First-principles data

LaYAl (P-6m2) by r2SCAN meta-GGA => plasma frequency 2.07 eV, rms Fermi velocity 2.26 ×10⁵ m/s, resistivity times mean free path 28.6 ×10⁻¹⁶ Ω m², lowest plasma frequency 1.63 eV, highest plasma frequency 2.25 eV, resistivity times mean free path along best axis 25.3 ×10⁻¹⁶ Ω m²